We ran DFT (PBEsol) on cuprous aluminum chloride (CuAlCl4) (space group #82) and found that its lattice parameter a is 5.473 Å, its unit-cell edge length c is 9.873 Å, its ρ is 2.609 g cm⁻³ and its average nearest-neighbor distance ⟨d_NN⟩ is 2.181 Å.

We ran SCAN+rVV10 on Rb3BiF6 (rubidium bismuth fluoride) (space group #146) and found that its cell volume per atom is 21.1 Å³ per atom.